Q: What does r²SCAN+rVV10 give for LaBiS3 (space group P21/m, no. 11)?
A: The electron density of states mass is 1.3 m_e, the effective density of conduction states at 300 K is 3.7e+19 per cm³, the distance to the next conduction band is 0.22 eV, the hole mass is 1.3 m_e, the hole density of states mass is 3.1 m_e and the effective density of valence states at 300 K is 1.3e+20 per cm³.

Q: What does r²SCAN+U give for Ag2CoF4 (space group Pbca)?
A: The electron density of states mass is 0.53 m_e, the effective density of conduction states at 300 K is 9.6e+18 per cm³, the distance to the next conduction band of its spin is 0.94 eV, the hole mass is 9.3 m_e, the hole density of states mass is 8.2 m_e and the effective density of valence states at 300 K is 5.9e+20 per cm³.

Task: estimate the DFT-r2SCAN result for Cs2Pd4U6S17 (space group P4/mnc, no. 128).
Answer: electron density of states mass 2.9 m_e, effective density of conduction states at 300 K 1.3e+20 per cm³, distance to the next conduction band of its spin 0.00 eV, distance to the conduction bottom of the other spin 0.39 eV, hole mass 3.3 m_e and hole density of states mass 1.7 m_e

Task: estimate the r²SCAN+U result for Ac2AlVO6 (space group C2/m, no. 12).
Answer: electron density of states mass 3.2 m_e, effective density of conduction states at 300 K 1.4e+20 per cm³, distance to the next conduction band of its spin 1.12 eV, hole mass 12 m_e, hole density of states mass 12 m_e and effective density of valence states at 300 K 1e+21 per cm³

Q: What does DFT-r2SCAN give for Rb2Na2BaF7 (space group C2/m, no. 12)?
A: The electron density of states mass is 18 m_e, the effective density of conduction states at 300 K is 1.9e+21 per cm³, the hole mass is 7.7 m_e, the hole density of states mass is 18 m_e, the effective density of valence states at 300 K is 2e+21 per cm³ and the distance to the next valence band of its spin is 0.00 eV.

Task: estimate the DFT-r2SCAN result for Na2PdC2 (space group P-3m1, no. 164).
Answer: electron density of states mass 0.62 m_e, effective density of conduction states at 300 K 1.2e+19 per cm³, distance to the next conduction band 2.23 eV, hole mass 0.83 m_e, hole density of states mass 4.8 m_e and effective density of valence states at 300 K 2.7e+20 per cm³

Q: What does DFT-r2SCAN give for Cs4UO2(CO3)3 (space group C2/c, no. 15)?
A: The electron density of states mass is 49 m_e, the effective density of conduction states at 300 K is 8.7e+21 per cm³, the distance to the next conduction band is 0.00 eV, the hole density of states mass is 20 m_e, the effective density of valence states at 300 K is 2.2e+21 per cm³ and the distance to the next valence band is 0.00 eV.

Q: What does DFT-r2SCAN give for NaSrCoH6 (space group F-43m, no. 216)?
A: The electron density of states mass is 1.6 m_e, the effective density of conduction states at 300 K is 5.1e+19 per cm³, the distance to the next conduction band is 2.59 eV and the distance to the next valence band is 0.00 eV.